gas-phase abstraction Ru(cymene)(chd) + OH → Ru(cyclo[C(CH(CH3)2)CHCHC(CH2)CHCH])(chd) + H2O, chd: 1,3-cyclohexadiene, cymene: p-cymene by r2SCAN-D4//ωB97X-D3(BJ) (remark: the same calculation in ωB97M-V missed its lab check on transition metals' reaction enthalpies) → heat of reaction ΔH at 298 K -120.0 kJ/mol
CH2NCH* → CHNCH* + H* on the Si-terminated tetragonal MoSi2(112) surface by optB88-vdW//rev-vdW-DF2 (remark: the same calculation in rev-vdW-DF2 missed its lab check; the surface itself rearranges; the barrier may be too low, as DFT didn't follow the whole path) → activation energy from the adsorbed reactant 1.36 eV
thermal ALD of Ru on Ru(0001) from Ru(C6H6)(chd), then HCHO, doses: 10 Pa for 2 s then 100 Pa for 10 s, with 5 s purges, chd: 1,3-cyclohexadiene by a mean-field microkinetic model on optB88-vdW//rev-vdW-DF2 (worse than guessing on published processes) (remark: this model missed its lab check; the model has no sink for the precursor's carbon, so any that stays limits growth; no growth of Ru, with solid C favoured; that may be false, as this functional puts deposition too far uphill) → net Ru deposition per ALD cycle at 100 °C 0.00 atoms/nm², net Ru deposition per ALD cycle at 200 °C 0.00 atoms/nm², net Ru deposition per ALD cycle at 300 °C 0.00 atoms/nm², net Ru deposition per ALD cycle at 400 °C 0.00 atoms/nm²
amorphous InGaZnO4, O atom (bonded to 2 In and 2 Zn; 2.99 Å from the defect) at an O vacancy holding one H (charge -1; as H on metal; the missing O was bonded to 2 Ga and 1 Zn; nearest metals In at 2.0 Å, In at 2.1 Å, In at 2.4 Å, Ga at 2.8 Å and Ga at 3.5 Å) by r2SCAN (remark: such values missed their lab check; a learned potential made the glass; it may ionize in a larger cell; metals trap two of the electrons, and in HSE06 such forms are almost never as stable as charge +1) → oxygen-17 quadrupolar coupling C_Q -3.63 MHz, η (EFG) 0.34
free-standing defect-free H-phase WSe2 monolayer with one Ru adatom, at 4% biaxial tensile strain by rev-vdW-DF2 on r2SCAN+rVV10 geometries (remark: not checked against measurements) → cross-layer diffusion barrier from the global-minimum site 1.17 eV
reaction of gaseous NbF5 with 13/2 SiH2I2(g) to give solid NbSi2, 5/4 SiF4(g), 13/4 SiI4(g) and 13/2 H2(g) by rev-vdW-DF2 (remark: this method missed its lab check, putting depositions too far uphill) → ΔE_elec of reaction -3.75 eV, thermodynamic driving force as ΔG of reaction at 200 °C, each gas at 1 bar -4.86 eV, thermodynamic driving force as ΔG of reaction at 300 °C, each gas at 1 bar -5.06 eV, thermodynamic driving force as ΔG of reaction at 400 °C, each gas at 1 bar -5.27 eV
gas-phase reaction InCl2(iPr-amd) → InCl2 + iPr-amd, iPr-amd: N,N'-diisopropylacetamidinato by a collision-limit estimate on PBE0-D3(BJ) (remark: not checked against measurements) → upper limit of log10 k∞ (k∞ in s⁻¹) at 200 °C -17.2, upper limit of log10 k∞ (k∞ in s⁻¹) at 300 °C -10.6, upper limit of log10 k∞ (k∞ in s⁻¹) at 400 °C -6.0
SiO2 on (110)-oriented Si0.75Ge0.25 strained to match the silicon lattice, Si atom (bonded to 1 O at 1.65 Å, 2 Si at 2.34 to 2.38 Å and 1 Ge at 2.41 Å; 1.0 Å into the Si0.75Ge0.25 from the interface) in a stack by HSE06 ΔSCF (remark: atoms' shifts narrowly missed their lab check; one small model of the interface; the frozen core made Si's shifts 12% too large in test molecules) → Si 2p XPS peak shift toward higher binding energy from the average position inside the Si0.75Ge0.25 0.84 eV